Calculated properties

| formula | symmetry | case | functional | remark | result |
|---|---|---|---|---|---|
| SrMg2Pt | R3m | - | HSE06 | - | density of states within about 0.4 eV of the Fermi level 0.495 states/eV per atom |
| TaIr₃Si₂ | P4/mmm | - | HSE06 | - | calculated band gap 0.00 eV |
| SrHOBr | P63mc | (11-20) surface, 10.4 Å film | r2SCAN | - | ionization energy 6.26 eV |
| HfZrTaS₆ | P3m1 | point defect Bi_{Ta}, 1 in 4 | HSE06 | - | density of states within about 0.4 eV of the Fermi level 0.149 states/eV per atom |
| HfPdCu | - | thin (110)-oriented layer, about 7 Å thick, with Zn for the outermost Cu | HSE06 | - | density of states within about 0.2 eV of the Fermi level 0.421 states/eV per atom |
| MgCdZn2O4 | I-4m2 | (100) surface, 4.4 Å film | r²SCAN+D3(BJ) | - | electron affinity 3.60 eV |
| ScSe₂ | - | two-dimensional crystal | vdW-DF3-opt2 | - | electron affinity 4.59 eV |
| Ti₂IrRhCo₂Al₂ | P4̄m2 | point defect v_{Rh}⁰, 32-atom cell | SOGGA | - | density of states within about 0.4 eV of the Fermi level 0.523 states/eV per atom; spin polarisation near the Fermi level 32.08 %; net spin moment of the cell 4.805 μB; largest spin moment on one atom 0.867 μB |
| Ga₂Al₅N₇ | Imm2 | point defect O_{N} (site 2 of 4), 7.14% O | optB86b-vdW | doubtful: the moment doesn't fit the electron count, so bands are partly filled on this k-mesh | calculated widest gap near the Fermi level 2.223 eV; calculated gap between filled and empty levels 0.000 eV |
| SrNi₂ZnF₈ | Cmmm | - | HSEsol | - | calculated band gap 5.63 eV |
| Cu₂CdSiS₃Se | Cm | (010) facet, 11.6 Å film | r²SCAN+D3(BJ)-ATM | - | ionization energy 5.71 eV |
| Ca₂Cu₂Ga | - | thin (100)-oriented layer, about 8 Å thick, with Ba for the outermost Ca | PBEsol | - | calculated band gap 0.00 eV |
| NbW | P4/nmm | (001) facet, 6.5 Å film | r2SCAN | - | surface energy 3.10 J/m2 |
| TaRu5Si4 | P4/mmm | (110) surface, 8.2 Å film | r²SCAN+D3(BJ)-ATM+SOC | doubtful: it includes the strain energy of another functional's geometry | surface energy 2.40 J/m2 |
| SrInBF6 | P1 | sheet, 1 layer | r²SCAN+rVV10 | - | mean electron mass 0.66 m_e |
| Fe₂Co₃ | I4/mmm | point defect Co_{Fe}⁰, 25-atom cell, Fe-rich | HSE06 | doubtful: it includes the strain energy of another functional's geometry | defect formation energy 1.08 eV |
| Ta₂Pt₉Al | P4/mmm | point defect v_{Pt}⁰ (site 2 of 4), 24-atom cell | WC | - | density of states within about 0.4 eV of the Fermi level 0.538 states/eV per atom |
| TaNbW₂Co₁₂ | P3m1 | point defect v_{W}⁰ (site 2 of 2), 48-atom cell, from the pure elements | r2SCAN | doubtful: the cells may be in different spin or electronic states, so their differences needn't come from the stated change | defect formation energy 1.55 eV |
| La₅YAg₄ | P4/mmm | - | MS0 | doubtful: it includes the strain energy of another functional's geometry | energy of formation -0.24 eV/atom |
| Mn2CoAl | F-43m | Ag substituting for Mn (next to 4 Al and 4 Mn), 6.25% Ag | r2SCAN | - | net spin moment of the cell 62 μB; largest spin moment on one atom 3.694 μB |
| Rb2P2MnS6 | P21/c | (010) surface, 18.3 Å film | HSE06 | - | calculated band gap 3.33 eV |
| Y2NiSi2 | C2/m | (001) surface, 8.8 Å film | PBEsol | - | density of states within about 0.2 eV of the Fermi level 0.541 states/eV per atom |
| ScCoZn | P31m | point defect Ir_{Co} (next to 6 Sc and 3 Zn), 1 in 9 | TM | - | density of states within about 0.4 eV of the Fermi level 0.753 states/eV per atom |
| Li3H3N2 | Pm | S substituting for N (4-fold site), 1 in 8 | MGGAC | - | largest spin moment on one atom 0.073 μB |
| ordered GeSe₀.₅Te₀.₅ | - | two-dimensional crystal, under +0.75% of biaxial strain in its plane | r2SCAN | doubtful | electron affinity 3.57 eV |
| VB3 | R-3m | (11-20) surface, 5.8 Å film | HSE06 | doubtful: it includes the strain energy of another functional's geometry | surface energy 3.47 J/m2 |
| Hf₂TaNi | P4/mmm | (110) facet, 11.0 Å film | HSE06 | doubtful: it includes the strain energy of another functional's geometry | surface energy 1.95 J/m2 |
| Ir₄Bi₄TeS₃ | R3 | - | PBEsol | - | energy of formation -0.25 eV/atom |
| Hf4InC2Sb | P-6m2 | (11-20) surface, 5.0 Å film | LDA | - | density of states within about 0.2 eV of the Fermi level 0.587 states/eV per atom |
| Au₅Cu | - | thin (100)-oriented layer, about 10 Å thick, with Li for the outermost Au | WC | - | work function 2.44 eV |
| Al₆P₂As₃Sb | P3m1 | point defect v_{Al}⁰ (site 5 of 6), 48-atom cell | r2SCAN | - | mean outward shift of the defect site's first shell of neighbours -0.101 Å; largest shift of a host atom 0.164 Å |
| NbW₆Mo₅ | Immm | point defect Hᵢ⁰, 24-atom cell, from the pure elements | r²SCAN+SOC | doubtful: it includes the strain energy of another functional's geometry | defect formation energy 0.52 eV |